Computed values

## Mo diffusion along the coincidence interface of Ir(111) with Ti-terminated TiN(111), matched at 16:13 surface cells, rotated by 13.9°, TiN strained by 0.8% and 0.8%
PBEsol results
remark: the same calculation in r2SCAN missed its lab check; an idealized interface; metastable, as the host can rebuild around the defect
Em(Mo_Ir–V_Ir) along [-101]: 2.97 eV
Em(Mo_Ir–V_Ir) along [1-21]: 2.97 eV